Q: What does r²SCAN give for a GeSbTi(001) slab (P4/nmm) (outermost layer Sb, subsurface Ti)?
A: The direction-averaged surface stress (tensile positive) is 0.5 N/m.

Task: estimate the r²SCAN result for the (010) surface of Ti3InN (Cmmm) (ending in 2 In over 2 Ti).
Answer: work function Φ 4.3 eV

Q: What does HSE06 give for the point defect Te(Sb) in cubic tripotassium antimonide?
A: The (0/+) charge transition level above the VBM is 1.46 eV and the (0/+) charge transition level below the CBM is 0.01 eV.

Task: estimate the r²SCAN result for molybdenum dissolved at low concentration in full-Heusler AlCo2Fe (remark: it replaces Fe; with a chemical potential of -0.5 eV for the replaced atom).
Answer: solution energy E_sol (elemental solute reference) 0.37 eV